Simulation summary

Q: What does PBEsol give for tetragonal In<sub>2</sub>SrSi<sub>2</sub> (space group P4mm, No. 99) (remark: doubtful)?
A: The density of states within about 0.2 eV of the Fermi energy is 0.159 states/eV per atom.

Q: What does PBE give for tetragonal NbVO<sub>4</sub> (space group P-42<sub>1</sub>m, No. 113) (NSP calculation)?
A: The a-axis lattice constant is 4.748 Å, the cell length c is 5.830 Å, the density is 5.253 g cm⁻³ and the mean NN distance is 1.971 Å.